Calculated properties

1. amorphous SiO2 with 4.1 OH per nm², C atom (in a molecule with no bond to the surface; bonded to 3 H and Hf; C-Hf 2.27 Å) of intact adsorbed HfCp2Me2, coverage 0.69 per nm²: r2SCAN ΔSCF on r2SCAN+rVV10 geometries (remark: its lab check passed, but had no case like this; one small patch, and a learned potential made the glass; the surface is metastable, as it has a lower form) C 1s core-level binding energy (CLBE, from the surface's pre-adsorption vacuum level, aligned to one measured peak) 288.59 eV